Simulation summary

Er2CuSi3 in Fmmm by PBE (remark: 4f moments left out) → magnetic moment 0.00 μB/atom
Ta5Sb4 in I4/m by r2SCAN → magnetic moment 0.00 μB/atom
RbPaS3 in Cmcm by r2SCAN → magnetic moment 0.00 μB/atom
CsPd4As2 in R-3m by r2SCAN → magnetic moment 0.00 μB/atom
CoMn2Fe3O8 in R-3m by r2SCAN → magnetic moment 0.36 μB/atom
Rb2VO2(AsO4) in P-1 by r2SCAN → magnetic moment 0.00 μB/atom
CeTe in Cmcm by PBE → magnetic moment 0.81 μB/atom
hexagonal Ti3Sn by PBE → magnetic moment 0.00 μB/atom
U2Al3C4 in P6_3/mmc by r2SCAN → magnetic moment 0.00 μB/atom
marcasite-type iron diphosphide by r2SCAN → magnetic moment 0.00 μB/atom
K2CuPdCl6 in P2_1/m by r²SCAN+rVV10 → magnetic moment 0.00 μB/atom
TmScO3 in R32 by r2SCAN (remark: 4f moments left out) → magnetic moment 0.00 μB/atom
Ba2LaCoO in C2/m by r2SCAN → magnetic moment 0.29 μB/atom
NiO in P-3m1 by r²SCAN+U → magnetic moment 0.00 μB/atom
Ba7Ir6O19 in C2/m by r2SCAN → magnetic moment 0.00 μB/atom
CsCuS in Cmcm by r²SCAN+rVV10 → magnetic moment 0.00 μB/atom
U4Zn7Ga6 in Im-3m by PBE → magnetic moment 0.00 μB/atom
CoMn7O12 in C2/c by r²SCAN+U → magnetic moment 1.50 μB/atom
Na5SbO5 in C2/m by r2SCAN → magnetic moment 0.00 μB/atom
Cs2ThI6 in Fm-3m by r²SCAN+rVV10 → magnetic moment 0.00 μB/atom
MgAl2Te2Cl2 in P3m1 by r²SCAN+rVV10 → magnetic moment 0.00 μB/atom
Ra11VO13 in Pm by r²SCAN+U → magnetic moment 0.00 μB/atom
Gd4GeO4 in I4/m by r2SCAN → magnetic moment 0.00 μB/atom
RbNa2Au3Sb2 in R-3m by r2SCAN → magnetic moment 0.00 μB/atom
BaCrRuH6 in I41md by r2SCAN → magnetic moment 0.44 μB/atom
Ag4Ni3MnO8 in R-3m by r2SCAN → magnetic moment 0.44 μB/atom
Cs4ThO4 in I4/mmm by r2SCAN → magnetic moment 0.00 μB/atom
TlSiTe2 in I-42m by r2SCAN → magnetic moment 0.00 μB/atom
Y2Rh3Si2 in C2/m by r2SCAN → magnetic moment 0.00 μB/atom
Os7Si in P-6m2 by r2SCAN (remark: the magnetic order is undecided) → magnetic moment 0.07 μB/atom
Zr3TiNi2 in Fmm2 by r2SCAN → magnetic moment 0.12 μB/atom
Ra2BiCuSe4 in Cmc2_1 by r²SCAN+rVV10 → magnetic moment 0.00 μB/atom